{"compound": "BiMnO₃", "space_group": "P2₁/c", "system": "transition: Curie", "method": "r2SCAN+U fit to orders, Monte Carlo", "TC (energy-mapping method) [K]": 421, "measured": "BiMnO3 (perovskite): Curie temperature = 105 K"}
{"compound": "Ac₂NiMnO₆", "space_group": "Fm-3m", "method": "r2SCAN+U fit to orders, Monte Carlo", "TC (energy-mapping method) [K]": 348}
{"compound": "V₃O₅", "space_group": "P2₁/c", "method": "r2SCAN+U fit to orders, Monte Carlo", "TC (energy-mapping method) [K]": 159}